Calculated properties

B-Nb<sub>2</sub>O<sub>5</sub> in #15, N-for-O substitution, occupying 8f with 2 Nb neighbours at an average 1.94 Å; DFT-r2SCAN; number of singly occupied orbitals in the +7 charge state 0.0; number of singly occupied orbitals in the +5 charge state 0.0; number of singly occupied orbitals in the +3 charge state 0.0; number of singly occupied orbitals in the +2 charge state 1; number of singly occupied orbitals in the +1 charge state 0.0; number of singly occupied orbitals in the -1 charge state 0.0
HfZrO4 in Cmmm, Li on Hf's site; DFT-r2SCAN; number of singly occupied orbitals in the 0 charge state 1; number of singly occupied orbitals in the -1 charge state 0.0; number of singly occupied orbitals in the -2 charge state 1; number of singly occupied orbitals in the -3 charge state 0.0
tetragonal AlInP<sub>2</sub> in #115, Rh-for-Al substitution; DFT-r2SCAN (remark: the spin is unsure; a lower state may be missing); number of singly occupied orbitals in the +1 charge state 1; on-site magnetic moment of Rh in the +1 charge state, integrated over the PAW sphere 0.36 Bohr magnetons
luzonite AlAs<sub>4</sub>Ga<sub>3</sub> in #215, C-for-Ga substitution, ordered alloy; DFT-r2SCAN; number of singly occupied orbitals in the +1 charge state 0.0; number of singly occupied orbitals in the 0 charge state 1; number of singly occupied orbitals in the -1 charge state 0.0; on-site magnetic moment of C in the 0 charge state, integrated over the PAW sphere 0.13 Bohr magnetons
ferroelectric LiNbO3 in R3c, Pd on Li's site; DFT-r2SCAN (remark: the spin is unsure); number of singly occupied orbitals in the +3 charge state 0.0; number of singly occupied orbitals in the +1 charge state 2; number of singly occupied orbitals in the -1 charge state 0.0; on-site magnetic moment of Pd in the +1 charge state, integrated over the PAW sphere 1.30 Bohr magnetons
cubic S<sub>3</sub>SeZn<sub>4</sub> in #215, Sb-for-S substitution, ordered alloy; DFT-r2SCAN (remark: the spin is unsure); number of singly occupied orbitals in the +5 charge state 0.0; number of singly occupied orbitals in the +3 charge state 0.0; number of singly occupied orbitals in the +2 charge state 1; number of singly occupied orbitals in the +1 charge state 2; number of singly occupied orbitals in the 0 charge state 1; number of singly occupied orbitals in the -1 charge state 0.0
Dy2O3 in Ia-3, C on O's site; DFT-r2SCAN (remark: the spin is unsure); number of singly occupied orbitals in the +6 charge state 0.0
CdTe, Ag-for-Cd substitution; r2SCAN+rVV10; number of singly occupied orbitals in the 0 charge state 1; number of singly occupied orbitals in the -1 charge state 0.0; on-site magnetic moment of Ag in the 0 charge state, integrated over the PAW sphere 0.06 Bohr magnetons
ScAl7N8 in Cm, Br on N's site, an ordered alloy, on the 2a site with 4 Al neighbours at a mean 1.94 Å; DFT-r2SCAN; number of singly occupied orbitals in the +2 charge state 0.0; number of singly occupied orbitals in the +1 charge state 1
cubic Al<sub>3</sub>GaP<sub>4</sub> in #215, Cu-for-Al substitution, ordered alloy; DFT-r2SCAN (remark: the spin is unsure); number of singly occupied orbitals in the +1 charge state 3; number of singly occupied orbitals in the -1 charge state 1; number of singly occupied orbitals in the -2 charge state 0.0; on-site magnetic moment of Cu in the +1 charge state, integrated over the PAW sphere 0.49 Bohr magnetons
HfSiO4 in I41/amd, Re on Hf's site; DFT-r2SCAN (remark: the spin is unsure); number of singly occupied orbitals in the +3 charge state 0.0; number of singly occupied orbitals in the +2 charge state 1; number of singly occupied orbitals in the +1 charge state 2; number of singly occupied orbitals in the 0 charge state 3; number of singly occupied orbitals in the -1 charge state 4; number of singly occupied orbitals in the -2 charge state 1
AlSb, Se-for-Sb substitution; r2SCAN+rVV10; number of singly occupied orbitals in the +1 charge state 0.0; number of singly occupied orbitals in the 0 charge state 1; on-site magnetic moment of Se in the 0 charge state, integrated over the PAW sphere 0.04 Bohr magnetons